Simulation summary

Formula  Symmetry  System  Functional  Remark  Result
gaseous GeH(NMe2)  -  name: (dimethylamido)hydridogermanium  ωB97M-V without VV10//ωB97X-D3(BJ)  -  dipole moment 1.48 D
ClF3 adsorbed on bare Ru(0001)  -  coverage 0.99 per nm², reacted: split into Cl (on Ru) and 3 × F (on Ru), 3 Cl-F bonds opened  r²SCAN+rVV10  -  non-local van der Waals contribution to the adsorption energy -0.41 eV
cubic Au  Fm$\bar{3}$m  freestanding [111]-oriented nanowire, 1.47 nm in diameter,, 69 atoms per unit cell  RPBE on rescaled r²SCAN geometries  not checked against measurements  energy per atom relative to the bulk crystal at 0 K 0.206 eV atom⁻¹; energy relative to bulk, normalised to the nominal surface area (T = 0 K) 0.67 J m⁻²
solid Zr(C16H34N2O2)(OiPr)2 (C16H34N2O2 has SMILES CN(CCN(C)CC([O-])C(C)(C)C)CC([O-])C(C)(C)C)  -  P$\bar{1}$ molecular solid, 2 f.u. in each primitive cell, hypothetical packing borrowed from the analogous titanium compound  rev-vdW-DF2  -  ⟨Zr–O⟩ 2.022 Å; ⟨Zr–N⟩ 2.461 Å; closest approach of hydrogen atoms in different molecules 2.16 Å; closest approach of carbon and hydrogen atoms in different molecules 2.82 Å; closest approach of oxygen and hydrogen atoms in different molecules 2.73 Å